First-principles data

Zr₂GaTe₄ (P2/m, #10) was studied in r2SCAN+rVV10, where its Fermi-level DOS projected onto Ga 4s orbitals (per eV per Ga atom) equals 0.037, its Fermi-level DOS projected onto Ga 4p orbitals (per eV per Ga atom) equals 0.16, its Fermi-level DOS projected onto Zr 4d orbitals (per eV per Zr atom) equals 1.00, its Fermi-level DOS projected onto Te 5s orbitals (per eV per Te atom) equals 0.007 and its Fermi-level DOS projected onto Te 5p orbitals (per eV per Te atom) equals 0.11.
Within r²SCAN, the 119Sn Mössbauer spectrum of SnSbO4 (I41md) is found to have a Sn isomer shift δ (vs. CaSnO₃ or SnO₂) of 0.38 mm/s, a quadrupole splitting ΔEQ of Sn of 0.50 mm/s, an electric field gradient Vzz at Sn of -5.54 ×10²¹ V/m² and a η of the EFG at Sn of 0.77.
Within r²SCAN, PdYSi₃ (I4mm, #107) is found to have an electric field gradient Vzz at Y of 0.53 ×10²¹ V/m², a η of the EFG at Y of 0.00, an electric field gradient Vzz at Pd of -1.65 ×10²¹ V/m², a η of the EFG at Pd of 0.00, a size of the Pd NMR quadrupolar coupling CQ of 26.4 MHz and a highest-frequency Pd NQR line of 7.92 MHz.
Within r2SCAN+rVV10, NaTlCl4 (I41/a) is found to have a computed Eg (direct) of 2.45 eV and a computed band gap with SOC of 2.45 eV.
Within r²SCAN, Al₂Ni₆Y₃ (Im3̄m, #229) is found to have a modulus of rigidity of 56.6 GPa, a Young's modulus of 145 GPa, a lateral contraction ratio ν of 0.28, a volumetric mass density of 6.38 g cm⁻³, a hydrostatic bulk modulus of 110 GPa and a universal anisotropy index (5G_V/GR + KV/KR − 6) of 0.35.
ScEuSi₂O₇ (C2, #5) was studied in r2SCAN shifted to the HSE06 gap, where its refractive index (589 nm, 21° from c) equals 1.72, its refractive index at 589 nm for light polarized along b equals 1.79 and its index of refraction at 33° to the a-axis for a wavelength of 589 nm equals 1.81.
119Sn Mössbauer spectroscopy of SnCuSeF (P4/nmm, #129) was studied in r²SCAN, where its Sn isomer shift δ (vs. CaSnO₃ or SnO₂) equals 4.25 mm/s, its quadrupole splitting ΔEQ of Sn equals -0.34 mm/s, its electric field gradient Vzz at Sn equals 4.07 ×10²¹ V/m² and its η of the EFG at Sn equals 0.00.
Within r²SCAN, Y₂TbLi₃Se₆ (C2/m, #12) (remark: 4f levels left out) is found to have a formation energy relative to the convex hull of 0.0 meV/atom and a volumetric mass density of 4.95 g cm⁻³.
Within r²SCAN, filled skutterudite Ru₄SrP₁₂ is found to have a ΔEf of -0.7 eV/atom.
RhNaCs₂I₆ (Fm3̄m, #225) was studied in r2SCAN+rVV10, where its ⟨V_Bader⟩(Cs) equals 39.9 Å³, its ⟨V_Bader⟩(Na) equals 9.7 Å³, its ⟨V_Bader⟩(Rh) equals 16.3 Å³ and its ⟨V_Bader⟩(I) equals 46.8 Å³.
La3AgIn3 (C2/m) was studied in r²SCAN, where its plasma frequency ωp equals 1.85 eV, its rms electron group velocity at EF equals 2.49 ×10⁵ m/s, its bulk resistivity × electron mean free path equals 39.7 ×10⁻¹⁶ Ω m², its lowest plasma frequency ωp equals 1.43 eV, its maximum plasma energy ħω_p equals 2.31 eV and its product of resistivity and electron mean free path along the most favourable axis equals 27.2 ×10⁻¹⁶ Ω m².
Cs2HfMo3O12 (C2/c) was studied in r²SCAN, where its electric field gradient Vzz at Cs equals 3.84 ×10²¹ V/m², its η of the EFG at Cs equals 0.64, its size of the Cs NMR quadrupolar coupling CQ equals 0.319 MHz, its highest-frequency Cs NQR line equals 0.065 MHz, its electric field gradient Vzz at Hf equals 7.92 ×10²¹ V/m² and its η of the EFG at Hf equals 0.93.